Y-Pt-In-Sn compound Y3Pt3In2Sn [Amm2, orthorhombic] by r2SCAN => avg. Im ε_inter for λ from 800 to 2500 nm 18
LiNb4O6 [Pmmm] by r2SCAN => avg. Im ε_inter for λ from 800 to 2500 nm 6.3
Sc6As5S [C2/m, monoclinic] by r2SCAN => avg. Im ε_inter for λ from 800 to 2500 nm 4.5
Y2MgSn2 [Immm] by r2SCAN => avg. Im ε_inter for λ from 800 to 2500 nm 16
niobium gallium silicide NbGaSi [Cmcm, orthorhombic] by r2SCAN => avg. Im ε_inter for λ from 800 to 2500 nm 14
titanium zinc carbide Ti2ZnC [R-3m, rhombohedral] by r2SCAN => avg. Im ε_inter for λ from 800 to 2500 nm 31
Ti-Nb-Ga compound TiNb3Ga2 [Cmmm, orthorhombic] by r2SCAN => avg. Im ε_inter for λ from 800 to 2500 nm 48
Sr-Pt-Ag-In compound Sr2Pt4AgIn3 [P-4m2, tetragonal] by r2SCAN => avg. Im ε_inter for λ from 800 to 2500 nm 41
Zr-Zn-Al compound Zr6Zn5Al [Immm, orthorhombic] by r2SCAN => avg. Im ε_inter for λ from 800 to 2500 nm 26
Sc5Mg2Pt2In [P4/mbm] by r2SCAN => avg. Im ε_inter for λ from 800 to 2500 nm 33
Ba3Ge2Bi2 [Immm, orthorhombic] by r2SCAN+rVV10 => avg. Im ε_inter for λ from 800 to 2500 nm 17
terbium trialuminide [R-3m, rhombohedral] by r2SCAN => avg. Im ε_inter for λ from 800 to 2500 nm 41
LiPd2Au5 [I4/mmm] by r2SCAN => avg. Im ε_inter for λ from 800 to 2500 nm 23
barium strontium copper germanide BaSrCuGe3 [Fmmm, orthorhombic] by r2SCAN => avg. Im ε_inter for λ from 800 to 2500 nm 15
yttrium iridium boride YIrB [P-6m2, hexagonal] by r2SCAN => avg. Im ε_inter for λ from 800 to 2500 nm 22
palladium indium silicide Pd5InSi [P4/mmm, tetragonal] by r2SCAN => avg. Im ε_inter for λ from 800 to 2500 nm 28
Pd-Cu-Ga compound Pd3CuGa [Cmcm, orthorhombic] by r2SCAN => avg. Im ε_inter for λ from 800 to 2500 nm 34
Y-Au-Al compound Y2AuAl2 [P4/mbm, tetragonal] by r2SCAN => avg. Im ε_inter for λ from 800 to 2500 nm 25
ZnMo4GeC2 [P-6m2, hexagonal] by r2SCAN => avg. Im ε_inter for λ from 800 to 2500 nm 35
Ni-Ru-Ir compound NiRuIr [Ama2, orthorhombic] by r2SCAN => avg. Im ε_inter for λ from 800 to 2500 nm 86
hafnium indium carbide Hf3InC [Cmcm, orthorhombic] by r2SCAN => avg. Im ε_inter for λ from 800 to 2500 nm 15
Sc2GeSb [Cmcm] by r2SCAN => avg. Im ε_inter for λ from 800 to 2500 nm 22
magnesium ruthenium arsenide MgRu2As2 [I4/mmm, tetragonal] by r2SCAN => avg. Im ε_inter for λ from 800 to 2500 nm 15
Fe-Ir compound Fe2Ir3 [R-3m, rhombohedral] by r2SCAN => avg. Im ε_inter for λ from 800 to 2500 nm 72
Sc-Zr-Ni compound ScZrNi [Pnma, orthorhombic] by r2SCAN => avg. Im ε_inter for λ from 800 to 2500 nm 30
Sc2TiRh5Si2 [P4/mbm] by r2SCAN => avg. Im ε_inter for λ from 800 to 2500 nm 29
YCoRuB2 [I-4m2] by r2SCAN => avg. Im ε_inter for λ from 800 to 2500 nm 29
Y3Ge2S [Immm, orthorhombic] by r2SCAN => avg. Im ε_inter for λ from 800 to 2500 nm 17
CaZnSi2 [Cmcm] by r2SCAN => avg. Im ε_inter for λ from 800 to 2500 nm 22
CaNi2Al9 [P6/mmm] by r2SCAN => avg. Im ε_inter for λ from 800 to 2500 nm 34
Ag-Zn compound Ag3Zn [I4/mmm, tetragonal] by r2SCAN => avg. Im ε_inter for λ from 800 to 2500 nm 7.5
Pr-Pd-Pb compound Pr2Pd2Pb [P4/mbm, tetragonal] by r2SCAN => avg. Im ε_inter for λ from 800 to 2500 nm 34